Within HSE06 hybrid DFT, Ca2Ge2Ir3P2Pd in C2 is found to have a calculated band gap E_g of 0.00 eV. NbS4Se2Sn2 in C2/m ((001)-plane biaxial strain: +1.5%) was studied in r²SCAN+D3(BJ)-ATM, where its DOS near E_F (about ±0.2 eV) equals 0.245 states/eV per atom, its E_strain equals 2.718 meV/atom and its average in-plane stress (tensile positive) equals 1.166 GPa. C6H8Ga2O4 in P-1 was studied in DFT-LDA (remark: doubtful: it includes the strain energy of another functional's geometry), where its formation energy equals -0.69 eV/atom. Within DFT-LDA, GaPdSc in P-62m (remark: doubtful: it includes the strain energy of another functional's geometry) is found to have a formation energy of -0.89 eV/atom.